formula; space group; method; arithmetic mean of the Voigt and Reuss shear moduli [GPa]; Hill Young's modulus EH [GPa]; elastic stiffness c11 [GPa]; elastic stiffness c12 [GPa]; elastic stiffness c44 [GPa]; Poisson's ratio (Voigt–Reuss–Hill average)
ordered Sn0.5Ge2.5N4; F-43m, cubic; PET-OMAD-S (machine-learned potential); 143.5; 353.9; 336.4; 163.5; 201.4; 0.233